Formula & Symmetry & Case & Theory & Remark & Result \\
\hline
potassium strontium phosphate & Pnma, #62 & - & r²SCAN & has imaginary modes & high-frequency dielectric constant 2.69; RI 1.64; n_max − n_min 0.002; sub-gap reflectivity R 0.059; electronic polarisability 8.45 Å³ per formula unit; frequency of the highest polar LO mode 1101 cm-1 \\
galena (PbS) & Fm-3m & - & HSE06 + spin-orbit coupling & - & undoped Seebeck coefficient at room temperature in the density-of-states scattering model 22 μV/K; undoped Seebeck coefficient at 600 K in the density-of-states scattering model 10 μV/K; undoped Seebeck coefficient at 900 K in the density-of-states scattering model 1 μV/K \\
LaHfSbO₆ & P312, #149 & - & r²SCAN & - & specific heat at constant volume at 298 K 0.323 J g⁻¹ K⁻¹ \\
trirutile V₂WO₆ & - & - & r2SCAN+U & - & mean phonon frequency ⟨ω⟩ for V atoms 287 cm-1; mean phonon frequency ⟨ω⟩ for W atoms 171 cm-1; mean phonon frequency ⟨ω⟩ for O atoms 447 cm-1 \\
La₃AlS₆ & Cmc2₁, #36 & - & r2SCAN+rVV10 & - & max. phonon frequency 467 cm-1; zone-center wavenumber ν_LO of the highest longitudinal mode 467 cm-1; phonon band centre 202 cm-1; θ_D (from mean phonon frequency) 387 K; largest frequency gap in the phonon band structure 48 cm-1; phonon zero-point energy E_ZP 37.6 meV per atom \\
AsSBr & P21/c & at 600 K & r2SCAN+rVV10 & - & median free path of the heat carriers 4.7 nm; κ-weighted median phonon speed 1.4 km s⁻¹; median phonon scattering time for heat-carrying modes 3.2 ps \\
Cs₂Cd(SeO₃)₂ & R3̄m, #166 & negative charge carriers (e⁻) & HSE06 + spin-orbit coupling & - & Seebeck coefficient at 600 K and a carrier concentration of 1e+18 cm⁻³ -555 μV/K; Seebeck coefficient at 600 K and a carrier concentration of 1e+19 cm⁻³ -358 μV/K; Seebeck coefficient at 600 K and a carrier concentration of 1e+20 cm⁻³ -173 μV/K; Seebeck coefficient at 600 K and a carrier concentration of 1e+21 cm⁻³ -46 μV/K \\
Mn3(AsO4)2 & P21/c & - & r2SCAN+U and HSE06 & - & strongest IR peak position 791 cm-1; intensity of the strongest infrared line 999 km/mol; sum of infrared (IR) band intensities 6980 km/mol; frequency of the highest polar LO mode 884 cm-1 \\
HP-clinoenstatite magnesium metasilicate & - & at 600 K & r²SCAN & - & median free path of the heat carriers 13 nm; κ-weighted median phonon speed 4.7 km s⁻¹; median phonon scattering time for heat-carrying modes 2.5 ps \\
Sb8Se9S3 & P-1 & - & r2SCAN+rVV10 and r2SCAN & - & strongest IR peak position 89 cm-1; intensity of the strongest infrared line 2697 km/mol; sum of infrared (IR) band intensities 11271 km/mol; frequency of the highest polar LO mode 320 cm-1 \\
LuV2O6 & P-1 & at 600 K & r2SCAN+U & - & phonon frequency below which 50% of the heat is carried for a grain size of 100 nm 66 cm-1; phonon frequency below which 90% of the heat is carried for a grain size of 100 nm 484 cm-1 \\
orthorhombic CsPbBr3 & Pnma & - & r2SCAN+rVV10 & - & rms vibrational amplitude of cesium along a single axis at T = 0 K 0.051 angstrom; rms vibrational amplitude of lead along a single axis at T = 0 K 0.042 angstrom; rms vibrational amplitude of bromine along a single axis at T = 0 K 0.056 angstrom \\
CuScSeS & C2/m, #12 & negative charge carriers (e⁻) & HSE06 + spin-orbit coupling & - & Seebeck coefficient at room temperature and a carrier concentration of 1e+18 cm⁻³ -605 μV/K; Seebeck coefficient at room temperature and a carrier concentration of 1e+19 cm⁻³ -406 μV/K; Seebeck coefficient at room temperature and a carrier concentration of 1e+20 cm⁻³ -210 μV/K; Seebeck coefficient at room temperature and a carrier concentration of 1e+21 cm⁻³ -56 μV/K \\
PtAuAl4 & P4/mmm & - & PBEsol + spin-orbit coupling & - & superconducting gap Δ 0.021 meV; London penetration depth λ_L 33 nm; coherence length in the superconducting state 7000 nm; γ (with electron-phonon mass enhancement) 6.9 mJ/(K² mol of formula units); total DOS at the Fermi level (both spins) 0.36 per eV per atom; plasma frequency 7.0 eV \\
BaFeRhO₆ & P312, #149 & at 300 K & r2SCAN+U & - & third-order force as a percentage of the second-order force for classical thermal displacements 16; four-phonon share of heat-carrying phonon scattering in per cent 7; percentage contribution of tunneling to thermal conductivity 4 \\
Mg₂Ga₂Se₅ & P3̄m1, #164 & negative charge carriers (e⁻) & r2SCAN + spin-orbit coupling & The undoped crystal's own electrons and holes change the coefficient by 10 μV/K or more up to 10¹⁸ per cm³ at 900 K, and the second set's often at heavier doping and lower temperature too. Those values hang on the gap, and on giving electrons and holes the same relaxation time. r2SCAN usually makes a gap too narrow. HSE06 gives these bands a gap of 1.24 eV & Seebeck coefficient at 900 K and a carrier concentration of 1e+18 cm⁻³ -405 μV/K; Seebeck coefficient at 900 K and a carrier concentration of 1e+19 cm⁻³ -226 μV/K; Seebeck coefficient at 900 K and a carrier concentration of 1e+20 cm⁻³ -90 μV/K \\